| formula | case | method | remark | ET,vert(+2→+1) − EV(ZnO) [eV] | reorganization energy in the final charge state, q = +2 → +1 [eV] | ET,vert(+1→+2) − EV(ZnO) [eV] | reorganization energy in the final charge state, q = +1 → +2 [eV] | mass-weighted displacement ΔQ between charge states +2 and +1 [amu^½ Å] |
|---|---|---|---|---|---|---|---|---|
| O vacancy near the a-Al2O3/ZnO(11-20) interface | in ZnO, 3.8 Å from interface 1, bonded to 4 Zn atoms | HSE | one site in one model; a metastable level; this method missed its lab check | 2.88 | 0.83 | 0.63 | 1.42 | 6.8 |